Simulation summary

We ran DFT-HSE06 on orthorhombic KSnCl3 (potassium tin trichloride) (P2_12_12_1) and found that its calculated band gap Eg is 4.10 eV.
When LuAlO3 (Ia-3) is calculated with DFT-r2SCAN, the calculated density is 7.39 g/cc, the energy relative to competing phases is 43 meV atom⁻¹ and the cohesive energy per atom is 6.86 eV per atom. When LuAlO3 (perovskite, Pnma) is measured, the density is 8.34 g/cm³ (single crystal).
We ran DFT-r2SCAN on orthorhombic Ba2ZrSe2S2 (Pbam) and found that its heat of formation is -2.05 eV per atom.
When α-dicesium molybdate is calculated with DFT-r2SCAN, the r2SCAN electronic dielectric constant is 2.72.
When orthorhombic MnCo4Ga3 (Pmmm) is calculated with r2SCAN, from the Fermi surface, the mean intraband plasma frequency is 3.38 eV.
When Zr2RuSb2 (R3m) is calculated with DFT-r2SCAN, the atomic volume is 23.2 Å³ per atom.
When the (113) facet of orthorhombic V3Be2Si (Cmcm) is calculated with DFT-r2SCAN, the surface energy per unit area is 2.74 J/m².
We ran RPBE on Cr2SnF8 (P-1) (compare: mixture) and found that its RPBE band gap is 1.68 eV.